{"compound": "wurtzite GaN with Sr on 12.5% of the cation sites and Sn on 12.5% of the cation sites", "system": "stress-free, one quasi-random Ga36Sr6Sn6N48 cell", "method": "DFT-HSE06", "remark": "this method missed its lab check", "computed band gap (counting any defect levels) [eV]": 1.3}